Computed values

The reaction Hf(NMe2)4 → C8H23HfN4* + H* (by C-H scission; Hf(NMe2)4 = tetrakis(dimethylamido)hafnium) at a full inhibitor layer of trimethylamine (bound by NMe3 → C3H8N* + ½ H2; 3.2 per nm²), less one molecule per cell, on pristine Ru(0001) (1.57 nm² cell, gas at 10 Pa) was studied in transition-state theory on r²SCAN+rVV10 (remark: not checked against measurements; assumes that the H is carried off; with estimated vibrations), where its log10 of the net rate per site in s⁻¹ at 150 °C, ignoring competing reactions equals -1.3, its log10 of the net rate per site in s⁻¹ at 250 °C, ignoring competing reactions equals -2.4 and its log10 of the net rate per site in s⁻¹ at 350 °C, ignoring competing reactions equals -3.0. Within transition-state theory on r²SCAN+rVV10, the reaction [C2H3O2]* + Mo(NtBu)2(NMe2)2 → NMe2* + [C2H3O2]Mo(NtBu)2(NMe2) (Mo(NtBu)2(NMe2)2 = bis(tert-butylimido)bis(dimethylamido)molybdenum) at a full inhibitor layer of acetic acid (bound by AcOH + OH* → C2H3O2* + H2O; 3.4 per nm²), less one molecule per cell, on amorphous SiO2 with 4.1 OH/nm² (1.45 nm² cell, gas at 10 Pa) (remark: not checked against measurements; an unconfirmed saddle; one patch of a glass that a learned potential made; the separated products may be too high; the slab has a lower form; with estimated vibrations) is found to have a log10 of the net rate per site in s⁻¹ at 150 °C, ignoring competing reactions of -4.0, a log10 of the net rate per site in s⁻¹ at 250 °C, ignoring competing reactions of -3.9 and a log10 of the net rate per site in s⁻¹ at 350 °C, ignoring competing reactions of -3.8.